DFT results

We ran DFT (r2SCAN) on Al₅P₃Se₃ (#25) (calculated at 300 K) and found that its median speed of the phonons responsible for heat conduction along the hardest heat-flow direction is 1.9 km s⁻¹ and its median relaxation time of heat-carrying phonons along the lowest-κ direction is 55 ps.
We ran DFT (r2SCAN) on C49 TiSi2 (Cmcm) (at 300 K) and found that its κ-weighted median phonon group velocity for transport along the most conductive direction is 2.9 km s⁻¹ and its median τ of heat-carrying phonons along the κ_max direction is 9.1 ps.
When brizziite (NaSbO₃) (calculated at 300 K) is calculated with DFT (r2SCAN), the median speed of the phonons responsible for heat conduction along the hardest heat-flow direction is 2.0 km s⁻¹ and the median relaxation time of heat-carrying phonons along the lowest-κ direction is 14 ps.
We ran r2SCAN+U on h-LiMnBO₃ (calculated at 600 K) and found that its median speed of the phonons responsible for heat conduction along the hardest heat-flow direction is 3.3 km s⁻¹ and its median relaxation time of heat-carrying phonons along the lowest-κ direction is 7.0 ps.
When Ca4AsNTe (Cmcm) (at 300 K) is calculated with r2SCAN+rVV10, the median speed of the phonons responsible for heat conduction along the hardest heat-flow direction is 2.3 km s⁻¹ and the median relaxation time of heat-carrying phonons along the lowest-κ direction is 7.3 ps.
When Tm(OH)₂Cl (#62) (calculated at 300 K) is calculated with r2SCAN+rVV10, the κ-weighted median phonon group velocity for transport along the most conductive direction is 2.0 km s⁻¹ and the median τ of heat-carrying phonons along the κ_max direction is 6.9 ps.
When PbCdOCl₂ (#14) (calculated at 300 K) is calculated with DFT (r2SCAN), the κ-weighted median phonon group velocity for transport along the most conductive direction is 1.3 km s⁻¹ and the median τ of heat-carrying phonons along the κ_max direction is 5.7 ps.
When CsTmCdTe₃ (cesium thulium cadmium telluride) (#63) (calculated at 300 K) is calculated with r2SCAN+rVV10, the median speed of the phonons responsible for heat conduction along the hardest heat-flow direction is 0.71 km s⁻¹ and the median relaxation time of heat-carrying phonons along the lowest-κ direction is 14 ps.